Calculated properties

r²SCAN gives a Ga atom (neighbours O at 1.83, 1.83, 1.89 and 1.90 Å; nearest metal Ga at 3.15 Å; 4.43 Å from the defect) at an O vacancy holding one H (charge 0; as H on metal; the missing O was bonded to 2 Ga and 1 Zn; nearest metals Ga at 1.8 Å, Ga at 1.8 Å, Zn at 1.9 Å, Zn at 3.3 Å and Zn at 3.4 Å) in gallium zinc oxide (amorphous, 1 Ga per 5 Zn) (remark: a learned potential made the glass; it may ionize in a larger cell; this form is never the stable one in HSE06) a s-orbital spin population in the atom's PAW sphere of 0.003 electrons, an atomic p spin population (PAW sphere) of 0.001 electrons and a l = 2 spin population in the atom's PAW augmentation sphere of 0.000 electrons. LAK on r2SCAN geometries gives an O atom (neighbours Ga at 1.88 Å (which has 4 O), Zn at 2.11 Å (5 O), In at 2.19 Å (5 O), In at 2.19 Å (4 O); 4.16 Å from the defect) at an O vacancy holding one H (charge 0; as H on metal; the missing O was bonded to 2 In and 1 Zn; nearest metals In at 2.0 Å, Zn at 2.1 Å, In at 2.6 Å, Ga at 3.2 Å and Ga at 3.3 Å) in a-InGaZnO4 (cooling rate 270 K/ps) (remark: a learned potential made the glass; it may ionize in a larger cell; this form is never the stable one in HSE06) a s-orbital spin population in the atom's PAW sphere of 0.009 electrons and an atomic p spin population (PAW sphere) of 0.050 electrons.